Relaxed structures from a DFT study of interstitial H near the interface of pseudomorphic In0.5Ga0.5P on GaAs(001)

They can include metastable forms and reference structures, such as a clean host or a free molecule. Learned potentials proposed many of the starting structures, and made any amorphous part.

A periodic cell (As48Ga76HIn20P48, charge -1), relaxed in r2SCAN:
193
Lattice="11.3359 0 0 0 11.3359 0 0 0 33.8213" pbc="T T T"
Ga 2.831 2.835 0.626
Ga 8.499 2.834 0.624
Ga 2.832 8.502 0.624
Ga 8.499 8.502 0.625
Ga 5.666 0 0.659
Ga 11.334 0 0.657
Ga 5.666 5.668 0.657
Ga 11.334 5.668 0.658
As 1.403 1.438 2.06
As 7.072 1.439 2.059
As 4.26 4.23 2.059
As 9.928 4.229 2.059
As 1.404 7.107 2.059
As 7.071 7.106 2.059
As 4.26 9.897 2.059
As 9.928 9.897 2.059
Ga 2.831 -0.001 3.453
Ga 8.5 -0.001 3.452
Ga 5.666 2.833 3.494
Ga 11.333 2.833 3.494
Ga 2.832 5.668 3.452
Ga 8.499 5.667 3.453
Ga 5.665 8.501 3.494
Ga 11.334 8.502 3.494
As 4.244 1.408 4.888
As 9.911 1.408 4.889
As 1.419 4.259 4.888
As 7.087 4.258 4.889
As 4.244 7.076 4.889
As 9.912 7.076 4.888
As 1.419 9.926 4.889
As 7.088 9.926 4.888
Ga 2.832 2.833 6.304
Ga 8.499 2.832 6.306
Ga 5.665 5.666 6.309
Ga 11.334 5.667 6.309
Ga 2.832 8.5 6.305
Ga 8.5 8.501 6.305
Ga 5.666 11.335 6.308
Ga 11.333 11.335 6.309
As 1.413 1.418 7.719
As 7.082 1.416 7.721
As 4.249 4.247 7.721
As 9.918 4.248 7.72
As 1.414 7.084 7.721
As 7.082 7.085 7.72
As 4.251 9.915 7.719
As 9.917 9.916 7.721
Ga 5.666 2.832 9.141
Ga 11.334 2.833 9.141
Ga 2.831 5.665 9.143
Ga 8.5 5.666 9.139
Ga 5.666 8.5 9.141
Ga 11.334 8.501 9.141
Ga 2.832 11.334 9.136
Ga 8.499 11.333 9.143
As 4.248 1.414 10.55
As 1.417 9.918 10.549
As 9.918 1.417 10.552
As 1.413 4.246 10.555
As 7.083 4.247 10.551
As 4.251 7.084 10.552
As 9.917 7.084 10.551
As 7.082 9.913 10.555
Ga 2.832 2.827 11.976
Ga 8.5 2.833 11.976
Ga 5.667 5.665 11.973
Ga 11.331 5.667 11.975
Ga 2.834 8.502 11.974
Ga 8.501 8.496 11.978
Ga 0.001 11.335 11.97
Ga 5.662 11.333 11.972
As 1.417 1.407 13.387
As 7.086 1.406 13.379
As 4.245 4.253 13.379
As 9.91 4.257 13.388
As 1.419 7.081 13.379
As 7.089 7.071 13.388
As 4.246 9.92 13.387
As 9.919 9.923 13.379
Ga 0.005 2.842 14.793
Ga 5.662 2.826 14.784
Ga 2.827 5.664 14.814
Ga 8.497 5.661 14.839
Ga 0 8.501 14.791
Ga 5.677 8.504 14.793
Ga 2.831 11.331 14.828
Ga 8.501 11.329 14.815
As 4.26 1.429 16.205
As 9.919 1.437 16.199
As 1.415 4.238 16.213
As 7.067 4.219 16.225
As 4.262 7.092 16.198
As 9.93 7.103 16.221
As 1.403 9.891 16.225
As 7.088 9.9 16.213
Ga 0.003 5.664 17.624
Ga 5.661 5.668 17.63
Ga 2.826 8.46 17.649
Ga 5.66 11.331 17.633
Ga 11.299 11.324 17.615
Ga 2.842 2.817 17.668
Ga 8.505 2.823 17.665
Ga 8.504 8.501 17.662
P 1.385 1.378 18.893
P 9.859 4.34 18.95
P 4.229 9.917 18.896
P 7.16 1.323 18.953
P 4.187 4.353 18.951
P 1.454 6.998 18.962
P 7.145 6.995 18.95
P 9.869 9.982 18.964
H 4.187 1.372 19.108
Ga 3.189 0.377 20.046
In 5.63 2.8 20.356
In 11.312 2.838 20.385
Ga 2.832 5.675 20.389
Ga 8.511 5.676 20.393
In 5.665 8.475 20.381
In 0.07 8.561 20.425
Ga 8.514 11.334 20.387
P 1.679 10.008 21.706
P 9.796 1.412 21.815
P 1.548 4.233 21.803
P 7.221 4.232 21.775
P 4.109 7.094 21.813
P 9.805 7.12 21.782
P 7.209 9.905 21.795
P 4.154 1.484 21.927
In 0.065 11.283 23.15
Ga 8.501 2.835 23.215
In -0.001 5.678 23.197
In 5.674 5.656 23.189
Ga 2.783 8.543 23.183
Ga 8.509 8.505 23.22
In 5.674 11.318 23.242
Ga 2.82 2.853 23.284
P 7.215 1.42 24.648
P 9.801 4.253 24.632
P 1.537 7.092 24.632
P 7.201 7.085 24.629
P 4.12 9.9 24.646
P 9.815 9.932 24.621
P 1.512 1.411 24.652
P 4.136 4.276 24.663
Ga 2.833 0.001 26.044
Ga 8.517 0.002 26.043
Ga 8.5 5.67 26.039
In 11.332 8.504 26.046
In 5.668 2.833 26.059
In 11.324 2.834 26.062
Ga 2.831 5.688 26.055
In 5.665 8.496 26.057
P 4.132 1.406 27.478
P 9.8 1.407 27.488
P 1.531 4.265 27.475
P 7.202 4.264 27.476
P 4.134 7.08 27.49
P 9.8 7.076 27.472
P 1.53 9.929 27.476
P 7.206 9.93 27.468
In 0.002 -0.001 28.918
Ga 2.831 2.837 28.865
Ga 8.498 2.836 28.871
In 5.668 5.666 28.919
In 11.334 5.67 28.914
Ga 2.83 8.508 28.871
Ga 8.501 8.503 28.863
In 5.67 11.334 28.911
P 1.548 1.444 30.315
P 7.212 1.442 30.315
P 4.117 4.225 30.315
P 9.786 4.228 30.315
P 1.545 7.112 30.315
P 7.216 7.112 30.314
P 4.119 9.898 30.315
P 9.785 9.893 30.314
Ga 2.834 0.003 31.706
Ga 8.5 0 31.705
In 11.334 2.835 31.749
Ga 2.831 5.669 31.705
Ga 8.5 5.67 31.706
In 5.666 8.503 31.748
In 11.333 8.502 31.75
In 5.664 2.833 31.751
P 4.187 1.328 33.158
P 9.856 1.327 33.154
P 1.476 4.341 33.155
P 7.144 4.341 33.154
P 4.188 6.996 33.154
P 9.855 6.996 33.156
P 1.476 10.01 33.154
P 7.144 10.009 33.155

A periodic cell (As48Ga76HIn20P48, charge -1), relaxed in r2SCAN:
193
Lattice="11.3359 0 0 0 11.3359 0 0 0 33.8213" pbc="T T T"
Ga 2.832 2.836 0.625
Ga 8.5 2.835 0.625
Ga 2.832 8.503 0.625
Ga 8.5 8.504 0.625
Ga 5.666 0.001 0.659
Ga 11.334 0.002 0.658
Ga 5.666 5.67 0.658
Ga 11.334 5.669 0.659
As 1.404 1.44 2.058
As 7.073 1.44 2.058
As 4.261 4.231 2.058
As 9.929 4.23 2.058
As 1.405 7.108 2.059
As 7.072 7.108 2.058
As 4.261 9.898 2.058
As 9.929 9.899 2.058
Ga 2.833 0.001 3.453
Ga 8.501 0.001 3.454
Ga -0.001 2.835 3.496
Ga 5.668 2.836 3.494
Ga 2.833 5.669 3.454
Ga 8.501 5.669 3.453
Ga -0.001 8.503 3.495
Ga 5.667 8.503 3.495
As 4.246 1.409 4.886
As 9.914 1.41 4.889
As 1.422 4.259 4.89
As 7.089 4.26 4.889
As 4.246 7.078 4.889
As 9.914 7.078 4.888
As 1.421 9.928 4.889
As 7.089 9.928 4.889
Ga 0 0.001 6.311
Ga 5.667 0.001 6.31
Ga 2.836 2.833 6.306
Ga 8.502 2.836 6.308
Ga -0.001 5.67 6.311
Ga 5.668 5.669 6.311
Ga 2.833 8.503 6.308
Ga 8.502 8.502 6.307
As 1.419 1.418 7.721
As 7.084 1.419 7.72
As 4.253 4.248 7.72
As 9.92 4.251 7.722
As 1.416 7.087 7.722
As 7.085 7.087 7.721
As 4.252 9.919 7.721
As 9.921 9.918 7.721
Ga 8.502 0.001 9.141
Ga 0.005 2.837 9.142
Ga 5.672 2.836 9.145
Ga 2.832 5.664 9.141
Ga 8.502 5.669 9.147
Ga 0.001 8.504 9.145
Ga 5.669 8.503 9.142
Ga 2.834 11.335 9.146
As 9.924 1.419 10.545
As 4.254 7.082 10.545
As 4.252 1.422 10.552
As 7.088 4.249 10.56
As 1.416 4.251 10.558
As 9.921 7.087 10.556
As 1.418 9.915 10.559
As 7.087 9.917 10.553
Ga 0 0.007 11.975
Ga 5.669 0.003 11.97
Ga 2.837 2.835 11.984
Ga 8.521 2.836 11.979
Ga -0.001 5.671 11.985
Ga 5.664 5.669 11.977
Ga 2.834 8.484 11.976
Ga 8.504 8.502 11.982
As 1.406 1.425 13.385
As 7.105 1.41 13.373
As 4.235 4.276 13.39
As 9.925 4.256 13.399
As 1.429 7.066 13.399
As 7.09 7.076 13.387
As 4.248 9.915 13.367
As 9.916 9.93 13.387
Ga 8.503 0 14.834
Ga 5.68 2.848 14.752
Ga 0.055 2.894 14.838
Ga 8.505 5.666 14.833
Ga 0.003 8.499 14.785
Ga 5.671 8.508 14.785
Ga 2.821 11.326 14.787
Ga 2.783 5.62 14.885
As 4.295 1.399 16.114
As 9.938 1.453 16.198
As 7.067 4.232 16.223
As 4.253 7.115 16.197
As 9.947 7.094 16.219
As 1.405 9.902 16.214
As 7.085 9.887 16.225
As 1.521 4.119 16.342
Ga 5.66 0.022 17.608
Ga 0.051 5.623 17.572
Ga 5.674 5.712 17.614
Ga 8.516 8.491 17.647
Ga 11.307 11.33 17.61
Ga 8.514 2.833 17.653
Ga 2.84 8.505 17.655
Ga 3.188 2.514 17.991
P 7.162 1.335 18.938
P 9.864 4.355 18.934
P 1.456 7.016 18.938
P 4.187 10.014 18.942
P 9.854 9.995 18.947
P 1.393 1.286 18.985
H 4.22 1.598 18.953
P 4.223 4.456 18.983
P 7.152 7.016 18.95
In 5.606 2.8 20.317
Ga 2.819 0.008 20.39
Ga 8.506 0.009 20.376
In 11.315 2.852 20.36
Ga 2.826 5.724 20.389
Ga 8.491 5.657 20.384
In 5.66 8.515 20.351
In 11.331 8.505 20.362
P 4.101 1.431 21.834
P 9.785 1.437 21.8
P 1.552 4.247 21.784
P 7.202 4.209 21.774
P 4.123 7.123 21.811
P 9.779 7.099 21.789
P 1.545 9.89 21.81
P 7.21 9.916 21.789
In 5.662 0.004 23.207
Ga 2.824 2.841 23.234
Ga 8.492 2.843 23.216
In 5.675 5.656 23.174
In 11.333 5.668 23.188
Ga 2.828 8.506 23.239
Ga 8.494 8.505 23.213
In 11.335 11.335 23.193
P 1.52 1.421 24.641
P 7.201 1.421 24.638
P 4.131 4.263 24.634
P 9.799 4.255 24.633
P 1.527 7.08 24.64
P 7.194 7.083 24.626
P 4.13 9.923 24.648
P 9.794 9.922 24.631
Ga 2.828 0.007 26.046
Ga 8.497 0.002 26.043
Ga 2.83 5.67 26.047
Ga 8.498 5.673 26.037
In 5.662 2.838 26.052
In 11.325 2.838 26.06
In 5.665 8.497 26.056
In 11.329 8.505 26.052
P 4.13 1.411 27.475
P 9.795 1.407 27.477
P 1.53 4.262 27.476
P 7.198 4.266 27.471
P 4.129 7.075 27.478
P 9.796 7.076 27.472
P 1.528 9.932 27.473
P 7.198 9.93 27.473
In 5.664 0.002 28.913
In 11.332 0.002 28.916
Ga 2.83 2.837 28.868
Ga 8.495 2.837 28.866
In 5.665 5.669 28.916
In 11.332 5.671 28.914
Ga 2.829 8.505 28.866
Ga 8.498 8.504 28.866
P 1.545 1.444 30.313
P 7.211 1.444 30.311
P 4.117 4.227 30.313
P 9.784 4.228 30.311
P 1.544 7.113 30.311
P 7.213 7.112 30.312
P 4.116 9.896 30.311
P 9.784 9.895 30.312
Ga 2.831 0.002 31.705
Ga 8.498 0.002 31.704
In 11.332 2.836 31.749
Ga 2.831 5.67 31.704
Ga 8.499 5.67 31.705
In 5.665 8.504 31.749
In 5.665 2.835 31.751
In 11.333 8.504 31.75
P 4.187 1.328 33.154
P 9.855 1.329 33.152
P 1.476 4.343 33.153
P 7.144 4.342 33.153
P 4.187 6.997 33.153
P 9.855 6.996 33.153
P 1.476 10.01 33.153
P 7.144 10.011 33.153

A periodic cell (As48Ga76HIn20P48, net moment 1 μB), relaxed in r2SCAN:
193
Lattice="11.3359 0 0 0 11.3359 0 0 0 33.8213" pbc="T T T"
Ga 2.83 2.838 0.626
Ga 8.498 2.837 0.626
Ga 2.83 8.505 0.626
Ga 8.498 8.506 0.626
Ga 5.664 0.003 0.66
Ga 11.332 0.004 0.66
Ga 5.664 5.672 0.66
Ga 11.332 5.671 0.66
As 1.401 1.443 2.06
As 7.069 1.443 2.059
As 4.258 4.234 2.059
As 9.926 4.233 2.059
As 1.401 7.111 2.059
As 7.069 7.111 2.06
As 4.258 9.901 2.06
As 9.925 9.901 2.059
Ga 2.83 0.005 3.452
Ga 8.497 0.005 3.452
Ga 5.664 2.838 3.493
Ga 11.332 2.839 3.495
Ga 2.829 5.673 3.452
Ga 8.498 5.673 3.452
Ga 5.664 8.507 3.494
Ga 11.332 8.506 3.493
As 4.242 1.414 4.888
As 9.909 1.414 4.889
As 1.417 4.264 4.889
As 7.085 4.264 4.888
As 4.241 7.082 4.889
As 9.909 7.082 4.888
As 1.417 9.931 4.888
As 7.085 9.932 4.889
Ga 5.663 0.006 6.307
Ga 11.331 0.004 6.306
Ga 2.83 2.84 6.302
Ga 8.497 2.84 6.303
Ga 5.663 5.673 6.306
Ga 11.331 5.674 6.307
Ga 2.829 8.508 6.303
Ga 8.498 8.508 6.303
As 1.412 1.424 7.717
As 7.079 1.425 7.721
As 4.247 4.256 7.721
As 9.914 4.256 7.72
As 1.411 7.093 7.721
As 7.079 7.093 7.719
As 4.246 9.924 7.72
As 9.914 9.923 7.721
Ga 2.828 0.008 9.136
Ga 8.496 0.006 9.137
Ga 5.663 2.841 9.138
Ga 11.333 2.838 9.132
Ga 2.829 5.675 9.137
Ga 8.496 5.675 9.136
Ga 5.663 8.508 9.134
Ga 11.33 8.508 9.138
As 9.918 1.426 10.549
As 1.411 4.253 10.549
As 4.244 1.427 10.553
As 7.08 4.258 10.553
As 4.247 7.096 10.551
As 9.913 7.093 10.553
As 1.41 9.927 10.553
As 7.077 9.924 10.551
Ga 5.659 0.006 11.965
Ga 11.329 0.008 11.969
Ga 2.828 2.843 11.973
Ga 8.504 2.843 11.966
Ga 5.662 5.678 11.966
Ga 11.329 5.669 11.962
Ga 2.83 8.513 11.968
Ga 8.494 8.51 11.971
As 1.416 1.417 13.388
As 7.091 1.415 13.37
As 4.242 4.269 13.384
As 9.91 4.266 13.388
As 1.418 7.079 13.37
As 7.083 7.085 13.387
As 4.238 9.938 13.388
As 9.906 9.933 13.384
Ga 2.825 0.011 14.833
Ga 8.487 0.006 14.819
Ga 5.678 2.841 14.764
Ga 11.333 2.84 14.786
Ga 2.831 5.686 14.818
Ga 8.496 5.676 14.826
Ga 5.66 8.512 14.781
Ga 11.331 8.495 14.765
As 4.276 1.465 16.202
As 9.899 1.46 16.213
As 7.063 4.241 16.214
As 1.389 4.264 16.212
As 4.255 7.122 16.22
As 9.92 7.121 16.215
As 1.382 9.887 16.203
As 7.061 9.907 16.22
Ga 5.657 0.012 17.626
Ga 2.876 2.927 17.619
Ga 5.671 5.689 17.617
Ga 11.32 5.689 17.625
Ga 11.25 11.302 17.589
Ga 8.483 2.852 17.658
Ga 2.824 8.514 17.659
Ga 8.485 8.505 17.652
H 2.527 0.312 17.907
P 1.667 1.151 18.755
P 9.857 4.343 18.945
P 7.134 1.339 18.952
P 4.208 4.374 18.963
P 1.468 7.008 18.952
P 7.148 6.998 18.951
P 4.209 9.991 18.964
P 9.83 9.998 18.964
In 0.016 2.808 20.318
Ga 8.485 0.007 20.401
In 5.661 2.838 20.368
Ga 2.829 5.684 20.4
Ga 8.504 5.667 20.391
In 5.679 8.49 20.368
In 11.332 8.508 20.367
Ga 2.876 11.295 20.467
P 4.132 1.44 21.823
P 9.791 1.434 21.787
P 1.55 4.222 21.779
P 7.214 4.237 21.794
P 4.121 7.104 21.804
P 9.789 7.1 21.795
P 1.535 9.894 21.824
P 7.211 9.902 21.803
In 11.324 0.008 23.213
Ga 2.83 2.842 23.238
Ga 8.503 2.834 23.224
In 0 5.656 23.192
In 5.667 5.667 23.206
Ga 2.832 8.493 23.245
Ga 8.503 8.502 23.23
In 5.675 11.332 23.223
P 1.531 1.42 24.639
P 7.207 1.419 24.643
P 4.133 4.253 24.641
P 9.801 4.25 24.632
P 1.528 7.073 24.638
P 7.201 7.086 24.636
P 4.13 9.918 24.643
P 9.798 9.918 24.641
Ga 8.501 5.668 26.048
Ga 2.83 0.001 26.054
Ga 8.501 0 26.057
In 5.666 2.833 26.066
In 11.332 2.836 26.066
Ga 2.832 5.667 26.056
In 5.667 8.501 26.067
In 11.334 8.499 26.063
P 4.13 1.406 27.477
P 9.801 1.406 27.479
P 1.531 4.263 27.479
P 7.201 4.264 27.474
P 4.131 7.074 27.477
P 9.799 7.073 27.475
P 1.53 9.93 27.475
P 7.199 9.932 27.478
In 5.665 0.001 28.924
In 11.334 0 28.924
Ga 2.831 2.835 28.874
Ga 8.499 2.836 28.872
In 5.666 5.668 28.923
In 11.333 5.67 28.924
Ga 2.831 8.504 28.872
Ga 8.499 8.502 28.872
P 1.545 1.444 30.315
P 7.213 1.446 30.314
P 4.117 4.226 30.314
P 9.784 4.227 30.314
P 1.545 7.114 30.314
P 7.213 7.113 30.314
P 4.116 9.895 30.314
P 9.784 9.894 30.314
Ga 2.831 0.002 31.709
Ga 8.498 0.002 31.708
Ga 2.831 5.67 31.708
Ga 8.498 5.67 31.709
In 5.665 2.836 31.755
In 11.333 2.836 31.755
In 5.665 8.504 31.755
In 11.333 8.504 31.755
P 4.186 1.33 33.155
P 9.853 1.33 33.155
P 1.475 4.344 33.154
P 7.142 4.345 33.155
P 4.186 6.998 33.155
P 9.854 6.998 33.155
P 1.474 10.012 33.155
P 7.142 10.012 33.154

A periodic cell (As48Ga76HIn20P48, net moment 1 μB), relaxed in r2SCAN:
193
Lattice="11.3359 0 0 0 11.3359 0 0 0 33.8213" pbc="T T T"
Ga 2.837 2.832 0.627
Ga 8.505 2.832 0.627
Ga 2.837 8.5 0.627
Ga 8.505 8.5 0.626
Ga 0.003 5.666 0.66
Ga 5.671 5.666 0.66
Ga 0.003 11.334 0.66
Ga 5.671 11.334 0.66
As 1.409 1.436 2.06
As 7.078 1.436 2.06
As 4.266 4.227 2.059
As 9.934 4.226 2.06
As 1.41 7.104 2.06
As 7.077 7.104 2.06
As 4.266 9.894 2.06
As 9.934 9.895 2.059
Ga 0.004 2.831 3.495
Ga 5.672 2.831 3.493
Ga 2.838 5.665 3.452
Ga 8.505 5.665 3.452
Ga 0.003 8.499 3.493
Ga 5.672 8.499 3.495
Ga 2.838 11.333 3.452
Ga 8.506 11.333 3.452
As 4.25 1.406 4.888
As 9.918 1.405 4.889
As 1.426 4.255 4.889
As 7.094 4.255 4.889
As 4.25 7.073 4.889
As 9.918 7.073 4.889
As 1.425 9.923 4.888
As 7.094 9.923 4.889
Ga 2.838 2.83 6.303
Ga 8.505 2.829 6.303
Ga 0.004 5.664 6.306
Ga 5.672 5.663 6.307
Ga 2.837 8.497 6.302
Ga 8.506 8.498 6.303
Ga 0.004 11.331 6.307
Ga 5.672 11.333 6.306
As 1.421 1.413 7.72
As 7.089 1.414 7.721
As 4.256 4.244 7.722
As 9.924 4.245 7.719
As 1.42 7.081 7.721
As 7.089 7.082 7.72
As 4.255 9.914 7.717
As 9.924 9.912 7.721
Ga 0.004 2.829 9.134
Ga 5.673 2.829 9.138
Ga 2.838 5.662 9.137
Ga 8.507 5.662 9.136
Ga 0.004 8.496 9.138
Ga 5.67 8.499 9.132
Ga 2.839 11.33 9.136
Ga 8.507 11.331 9.137
As 4.256 7.084 10.549
As 7.085 9.912 10.549
As 4.257 1.41 10.553
As 9.926 1.414 10.551
As 1.42 4.242 10.551
As 7.09 4.244 10.553
As 9.923 7.08 10.553
As 1.423 9.91 10.553
Ga 2.837 2.824 11.969
Ga 8.509 2.828 11.971
Ga 0.004 5.659 11.967
Ga 5.673 5.669 11.962
Ga 2.839 8.494 11.973
Ga 8.499 8.494 11.966
Ga 0.008 11.331 11.965
Ga 5.674 11.329 11.969
As 1.429 1.399 13.388
As 7.096 1.404 13.385
As 4.249 4.258 13.37
As 9.919 4.252 13.387
As 1.425 7.068 13.384
As 7.093 7.072 13.388
As 4.251 9.92 13.388
As 9.912 9.922 13.37
Ga 0.006 2.825 14.781
Ga 5.672 2.842 14.765
Ga 2.836 5.651 14.818
Ga 8.506 5.661 14.826
Ga 5.67 8.497 14.786
Ga 11.325 8.496 14.764
Ga 2.842 11.326 14.833
Ga 8.515 11.332 14.819
As 9.941 1.43 16.22
As 4.285 1.45 16.204
As 1.411 4.216 16.22
As 7.082 4.217 16.215
As 4.278 7.074 16.212
As 9.94 7.096 16.215
As 1.391 9.873 16.202
As 7.103 9.878 16.213
Ga 5.752 0.035 17.589
Ga 5.683 5.649 17.625
Ga 11.332 5.648 17.617
Ga 2.791 8.411 17.619
Ga 0.01 11.326 17.626
Ga 2.842 2.823 17.659
Ga 8.518 2.832 17.652
Ga 8.52 8.485 17.659
H 3.14 11.025 17.907
P 4 10.186 18.755
P 7.146 6.995 18.945
P 1.457 1.346 18.964
P 7.173 1.34 18.964
P 4.199 4.33 18.953
P 9.855 4.339 18.951
P 1.459 6.964 18.963
P 9.869 9.998 18.952
In 5.651 8.529 20.318
In 5.67 2.829 20.368
In 11.324 2.847 20.368
Ga 2.838 5.654 20.4
Ga 8.499 5.67 20.391
In 0.005 8.5 20.368
Ga 8.518 11.331 20.401
Ga 2.791 0.042 20.467
P 4.131 1.444 21.824
P 9.792 1.436 21.803
P 1.546 4.233 21.804
P 7.214 4.238 21.795
P 4.117 7.115 21.779
P 9.789 7.1 21.795
P 1.535 9.897 21.823
P 7.211 9.903 21.787
In 11.328 0.005 23.223
Ga 2.835 2.844 23.245
Ga 8.5 2.836 23.23
In 0 5.671 23.207
In 5.666 5.682 23.192
Ga 2.837 8.496 23.238
Ga 8.5 8.504 23.224
In 5.679 11.329 23.214
P 1.537 1.419 24.643
P 7.205 1.419 24.641
P 4.138 4.264 24.638
P 9.802 4.252 24.636
P 1.534 7.084 24.641
P 7.202 7.087 24.633
P 4.136 9.918 24.639
P 9.796 9.918 24.643
Ga 8.502 5.669 26.049
Ga 2.837 0 26.054
Ga 8.502 0.002 26.057
In 0 2.837 26.067
In 5.669 2.839 26.063
Ga 2.835 5.671 26.056
In 0.001 8.504 26.067
In 5.671 8.501 26.066
P 4.137 1.407 27.475
P 9.804 1.406 27.478
P 1.536 4.264 27.477
P 7.204 4.264 27.475
P 4.136 7.074 27.479
P 9.802 7.073 27.475
P 1.537 9.932 27.478
P 7.202 9.931 27.479
In 0.003 0 28.925
In 5.669 0.002 28.924
Ga 2.836 2.834 28.873
Ga 8.504 2.835 28.872
In 0.001 5.669 28.923
In 5.67 5.668 28.924
Ga 2.836 8.503 28.874
Ga 8.504 8.502 28.873
P 1.551 1.443 30.315
P 7.219 1.443 30.314
P 4.122 4.224 30.314
P 9.79 4.224 30.314
P 1.551 7.111 30.314
P 7.219 7.111 30.314
P 4.122 9.893 30.315
P 9.79 9.892 30.314
Ga 2.837 -0.001 31.71
Ga 8.505 -0.001 31.709
Ga 2.836 5.667 31.709
Ga 8.505 5.667 31.709
In 0.003 2.833 31.755
In 5.67 2.833 31.755
In 0.003 8.501 31.755
In 5.671 8.501 31.755
P 4.193 1.325 33.155
P 9.861 1.325 33.155
P 1.482 4.34 33.155
P 7.15 4.34 33.155
P 4.193 6.993 33.154
P 9.861 6.993 33.155
P 1.482 10.008 33.155
P 7.15 10.008 33.155

A periodic cell (As48Ga76HIn20P48, net moment 1 μB), relaxed in r2SCAN:
193
Lattice="11.3359 0 0 0 11.3359 0 0 0 33.8213" pbc="T T T"
Ga 2.838 2.829 0.626
Ga 8.506 2.829 0.626
Ga 2.838 8.496 0.627
Ga 8.506 8.498 0.626
Ga 0.004 5.663 0.66
Ga 5.672 5.663 0.66
Ga 0.004 11.331 0.66
Ga 5.673 11.331 0.661
As 1.406 1.438 2.058
As 7.074 1.438 2.057
As 4.263 4.228 2.058
As 9.931 4.229 2.058
As 1.406 7.106 2.058
As 7.074 7.106 2.057
As 4.263 9.896 2.058
As 9.931 9.896 2.058
Ga 2.834 0.001 3.449
Ga 8.501 0.001 3.447
Ga 2.833 5.67 3.447
Ga 8.502 5.669 3.449
Ga -0.001 2.835 3.49
Ga 5.668 2.835 3.49
Ga 0 8.503 3.49
Ga 5.668 8.503 3.49
As 4.242 1.415 4.884
As 9.908 1.415 4.881
As 1.417 4.266 4.881
As 7.085 4.264 4.884
As 4.241 7.082 4.883
As 9.91 7.082 4.884
As 1.417 9.932 4.884
As 7.085 9.933 4.883
Ga 5.663 0.007 6.3
Ga 11.328 0.008 6.297
Ga 2.828 2.844 6.293
Ga 8.496 2.84 6.296
Ga 5.662 5.675 6.298
Ga 11.332 5.675 6.3
Ga 2.829 8.509 6.296
Ga 8.497 8.51 6.295
As 1.402 1.435 7.704
As 7.075 1.429 7.713
As 4.242 4.262 7.711
As 9.911 4.26 7.711
As 1.408 7.097 7.713
As 7.075 7.098 7.708
As 4.243 9.928 7.712
As 9.91 9.93 7.711
Ga 2.818 0.019 9.113
Ga 8.492 0.012 9.129
Ga 5.657 2.847 9.125
Ga 11.326 2.848 9.127
Ga 2.825 5.681 9.13
Ga 8.491 5.682 9.121
Ga 5.659 8.513 9.125
Ga 11.326 8.516 9.125
As 4.227 1.436 10.531
As 9.907 1.436 10.543
As 1.403 4.266 10.543
As 7.071 4.268 10.535
As 4.242 7.104 10.543
As 9.903 7.104 10.535
As 1.402 9.945 10.531
As 7.07 9.931 10.543
Ga 5.637 0.015 11.939
Ga 11.319 5.691 11.949
Ga 2.823 8.537 11.943
Ga 11.322 0.018 11.957
Ga 2.82 2.852 11.961
Ga 8.485 2.855 11.952
Ga 5.659 5.684 11.956
Ga 8.489 8.515 11.96
As 7.046 1.434 13.343
As 1.401 7.127 13.344
As 1.409 1.425 13.377
As 4.231 4.282 13.371
As 9.895 4.284 13.364
As 7.075 7.095 13.378
As 4.232 9.945 13.377
As 9.895 9.947 13.371
Ga 2.82 0.018 14.818
Ga 8.44 0.018 14.767
Ga 5.648 2.85 14.768
Ga 11.316 2.859 14.755
Ga 2.819 5.733 14.767
Ga 8.488 5.687 14.815
Ga 5.654 8.52 14.777
Ga 11.324 8.528 14.77
As 9.85 1.465 16.135
As 1.386 4.312 16.137
As 4.254 1.45 16.216
As 7.052 4.247 16.203
As 4.246 7.128 16.209
As 9.919 7.133 16.204
As 1.397 9.913 16.219
As 7.057 9.918 16.211
Ga 11.228 0.016 17.506
Ga 2.832 2.949 17.54
Ga 5.662 0.011 17.636
Ga 8.481 2.852 17.637
Ga 5.655 5.686 17.612
Ga 11.324 5.693 17.604
Ga 8.493 8.521 17.647
Ga 2.826 8.51 17.668
P 1.18 1.647 18.612
P 7.146 1.337 18.948
P 4.193 4.34 18.941
P 9.822 4.382 18.923
P 1.472 6.997 18.95
P 7.142 7.006 18.937
P 9.87 10.014 18.942
P 4.234 9.965 18.969
H 1.992 0.738 19.584
In 5.663 2.823 20.363
In 11.261 2.915 20.37
Ga 2.838 5.662 20.392
Ga 8.486 5.685 20.379
In 0.013 8.506 20.366
In 5.692 8.472 20.383
Ga 8.507 11.334 20.387
Ga 3.022 11.123 20.633
P 9.813 1.412 21.793
P 1.566 4.209 21.793
P 7.228 4.221 21.787
P 4.135 7.072 21.808
P 9.804 7.089 21.79
P 7.237 9.891 21.8
P 4.195 1.413 21.868
P 1.565 9.799 21.896
Ga 2.85 2.807 23.247
Ga 8.52 2.816 23.226
In 0.018 5.65 23.202
In 5.686 5.64 23.211
Ga 8.524 8.486 23.231
In 0.026 11.32 23.218
Ga 2.85 8.415 23.301
In 5.728 11.308 23.261
P 4.15 4.229 24.648
P 9.816 4.235 24.633
P 7.218 7.069 24.635
P 9.822 9.902 24.643
P 1.55 1.399 24.651
P 7.25 1.405 24.668
P 1.542 7.019 24.688
P 4.154 9.889 24.652
In 0.01 2.82 26.07
In 5.687 2.812 26.073
Ga 2.85 5.621 26.087
Ga 8.516 5.652 26.051
In 0.014 8.481 26.075
In 5.689 8.477 26.079
Ga 2.854 11.311 26.061
Ga 8.537 11.317 26.074
P 4.15 1.385 27.483
P 9.826 1.391 27.494
P 1.544 4.229 27.5
P 7.217 4.249 27.48
P 4.149 7.05 27.487
P 9.812 7.055 27.482
P 1.548 9.912 27.482
P 7.221 9.913 27.484
Ga 2.848 2.807 28.887
Ga 8.515 2.821 28.878
In 5.684 5.65 28.933
In 0.011 5.652 28.93
Ga 2.849 8.484 28.877
Ga 8.515 8.485 28.881
In 0.02 11.318 28.935
In 5.684 11.318 28.928
P 1.561 1.425 30.328
P 7.226 1.432 30.317
P 4.13 4.21 30.319
P 9.796 4.214 30.32
P 1.557 7.099 30.317
P 7.227 7.099 30.321
P 4.13 9.88 30.318
P 9.798 9.88 30.319
Ga 2.843 5.657 31.71
Ga 8.511 5.658 31.714
Ga 2.846 11.321 31.717
Ga 8.511 11.326 31.71
In 0.009 2.823 31.758
In 5.678 2.822 31.759
In 0.01 8.491 31.758
In 5.677 8.491 31.758
P 4.196 1.319 33.158
P 9.862 1.32 33.156
P 1.483 4.335 33.156
P 7.151 4.335 33.157
P 4.194 6.988 33.156
P 9.863 6.989 33.157
P 1.484 10.001 33.158
P 7.152 10.004 33.155
